[HSE06] an O vacancy holding one H in amorphous In-Zn oxide (In:Zn = 1:5), mean over 5 sites with 1 In + 3 Zn around the site (remark: a learned potential made the glass; not checked against measurements; in r2SCAN it would probably ionise first at some sites): lowest single-hop barrier (charge +1, from H on metal to a hydroxyl) = 1.35 eV
[transition-state theory on rev-vdW-DF2//r2SCAN+rVV10] β-Si₃N₄(0001) slab with coverages of 6.0 nm⁻² for Si-H and 6.0 nm⁻² for NH, reaction Si-H* + aniline → Si-NHPh* + H2, 10 Pa gas pressure, 1.50 nm² cell (remark: not checked against measurements): log10 of the rate constant of desorption of the gaseous product in s⁻¹ (250 °C) = 12.9
[r2SCAN] In solute at the (10-12)[1-210] symmetrical tilt grain boundary in hcp Ru, areal solute density 1/0.69 nm⁻² (remark: only its sign was checked against measurements): Rice-Wang change in the work of separation per solute atom (negative if embrittling) (solute left where the cleavage finds it) = -0.76 eV, change in the work of separation per area (solute left where the cleavage finds it) = -0.18 J/m²
[optB86b-vdW] bilayer van der Waals heterostructure of PtS₂ on HfS₂ in the antiparallel AbC AcB configuration, sites labeled bottom to top, uppercase for anions and lowercase for cations, strained to the same lattice parameter (remark: not checked against measurements): valence band maximum relative to the vacuum above = -6.358 eV, conduction band minimum relative to the vacuum above = -5.413 eV
[r2SCAN+rVV10] β-ZrF4(-111), reaction Zr(HCOO)2* + 2 F* → Zr vacancy + ZrF2(HCOO)2(g) at a top Zr atom (originally bonded to 6 F), 1.80 nm² cell (remark: not checked against measurements): desorption energy of the etch product = 3.04 eV
[r2SCAN+rVV10] Al₂O₃ glass, reaction Al-O + H2S → Al-SH + H-O of one molecule with one Al-O bond, FS of the reaction at a single 1.77 Å bond chosen for low ETS, 4 O around the attacked Al and 3 Al around the leaving O, its other bonds at 91° and 138° to this one (remark: a learned potential made the glass; other bonds change too; the attacked bond doesn't fully break): Bader charge of the attacked Al = 2.49 e, Bader charge of the leaving O = -1.53 e, Bader charge of the molecule's S = -1.03 e, Bader charge of the transferred H = 0.63 e
[HSE06-D3(BJ)//r2SCAN+rVV10] HfF₄ in its bulk form (C2/c), etch reaction HfF4(s) + H2(g) → HfHF3(g) + HF(g) (remark: only r2SCAN+rVV10 has a lab check's verdict): overall reaction energy per atom removed = 4.34 eV
[optB88-vdW//rev-vdW-DF2] surface reaction MoO(OH)Br₂(ad) → MoOBr₂(ad) + OH(ad) on Si-terminated MoSi₂(10-11) (hexagonal phase) (remark: the same calculation in rev-vdW-DF2 missed its lab check): activation barrier from the adsorbed reactant = 0.29 eV
[HSE06+D3(BJ)] •O=Hf2 center near the interface of a-HfO₂ with single-layer WS₂, d_int = 1.2 Å (in a-HfO₂, from interface #1) (remark: one site in one model; this method missed its lab check): isotropic O-17 hyperfine coupling of the atom with the most spin (charge state 0) = -42.1 MHz
[ωB97X-D3(BJ)] pre-reaction complex of the gas-phase oxidative addition Ni(CO)₃ + SiH₂Cl₂ → Ni(SiH₂Cl)Cl(CO)₃, singlet state: entropy at 298 K and 1 bar relative to the separated reactants = -154.5 J/(mol K), Ni-H distance (additional bond between the two reactants) = 1.54 Å, Ni-H Mayer bond order (additional bond between the two reactants) = 0.41, total Hirshfeld charge on the first reactant's atoms = 0.08 e
[r2SCAN on HSE06 geometries] monoclinic ZnGaInO₄ (P2/m, no. 10), vacancy–Hf complex (VGa–HfIn), Ga and Zn ordered in rows, charge -1, spin 1/2, on the In site with 6 O at a mean 2.19 Å, about C1 symmetry, nucleus: O with 2 Ga at 1.89 to 1.91 Å and 1 Zn at 2.00 Å, 2.59 Å from the atom with the most spin (remark: in a test radical the isotropic part was over 25% off the all-electron value): isotropic ¹⁷O hyperfine coupling a = -7.22 MHz, axial ¹⁷O hyperfine coupling b (A∥ = a + 2b) = -8.51 MHz
[r2SCAN+rVV10] vacancy of S beside a vacancy of S across the layer in free-standing monolayer GeS (puckered) (remark: an unsure charge correction; such values missed their lab check): transition level above valence band (+2/+1) = -0.74 eV, transition level below conduction band (+2/+1) = 2.72 eV, transition level relative to the vacuum level (+2/+1) = -6.07 eV, transition level above valence band (-1/-2) = 2.05 eV, transition level below conduction band (-1/-2) = -0.07 eV, transition level relative to the vacuum level (-1/-2) = -3.29 eV